Calculated properties

- CoIr4 [I4/m]: r2SCAN density 20.15 g/cm³, energy above competing phases 6 meV/atom, cohesive energy 6.64 eV/atom, states at Fermi level 0.77 per eV per atom
- Ag7CaCd4Ge4S16 [P1]: r2SCAN density 4.50 g/cm³, energy above competing phases 61 meV/atom, cohesive energy 3.31 eV/atom, states at Fermi level 0.16 per eV per atom